Simulation summary

formula, space group, system, theory, remark, result
(001)-oriented monoclinic NaAsS2 surface, #15, 5.5 Å film, PET-OMat-S (machine-learned potential), -, surface energy 0.09 J/m²
SnBiSbTe4, P2/m, "sheet, 1 layer", rVV10, -, E_f -0.15 eV atom⁻¹
tetragonal strontium beryllium nitride (SrBe2N2), #140, "(100) surface plane, 11.2 Å film", PBEsol+D3(BJ), -, ionization potential (IP) 4.85 eV
Co3RhSb8, P1, -, r²SCAN, -, calculated density 8.426 g/cm^3; mean NN distance 2.538 Å; lattice constant a 6.436 Å; lattice constant b 6.537 Å; lattice constant c 6.580 Å; average nearest-neighbor distance around Rh (CN = 6) 2.626 Å
BeTl2GeTe4, I-42m, "(001) surface, 13.1 Å film", PBEsol, -, electron affinity χ 4.59 eV
VRu3, -, "(111) film, about 9 Å thick, with Zn for the outermost Ru", HSE06, -, calculated E_gap 0.00 eV
tetragonal Ba2PdO2F2, #139, "rubidium-for-barium substitution (Rb(Ba)), 1 in 10", PET-MAD-S 1.6 (machine-learned potential), -, energy of substitution 4.01 eV
tetragonal Fe-Pd-Cu compound FePd2Cu, #139, -, LDA, doubtful: it includes the strain energy of another functional's geometry, E_f -0.04 eV atom⁻¹
CaCuSn, P4/nmm, "(100) surface, 6.7 Å film", HSE06, -, work function φ 3.59 eV
orthorhombic potassium gold selenide (KAuSe), #63, -, PBEsol, -, calculated E_gap 1.74 eV
Fe3Ge, Pm-3m, "Zn substituting for Ge, 25% Zn", LAK, -, N(E) within ~0.4 eV of EF 0.433 states/eV per atom; spin polarization near the Fermi level -27.95 %; M_tot per cell 30.85 Bohr magnetons; largest local spin magnetic moment μ_spin 2.731 Bohr magnetons
Ta3Nb4Fe, P4/mmm, "neutral Nb vacancy (8-fold site), 32-atom cell", r²SCAN+rVV10, doubtful, M_tot per cell 3.058 Bohr magnetons
cubic potassium silver zirconium sulfide (KAg3ZrS4), #215, -, HSE06, -, E_f -0.93 eV atom⁻¹
monoclinic molybdenum nickel boride (MoNiB2), #11, "neutral nickel vacancy defect (Vac(Ni)), 32-atom cell", r²SCAN, -, N(E) within ~0.4 eV of EF 0.296 states/eV per atom
monoclinic PtSbAs, #14, -, SevenNet-l3i5 (machine-learned potential), without LO-TO splitting, highest phonon wavenumber at q = 0 (without LO–TO splitting) 216 cm^-1
VRhNiZn, P4mm, -, PET-OMat-S (machine-learned potential), -, bulk modulus B 169 GPa